Calculations on LaSc<sub>2</sub>N<sub>3</sub> (space group P-3m1) with r²SCAN yield a calculated least direct gap of 0.65 eV.
Calculations on (SOBr<sub>2</sub>)(SO<sub>2</sub>Cl<sub>2</sub>) (space group P-1) with r2SCAN+D4 yield a formation energy of -0.7 eV per atom.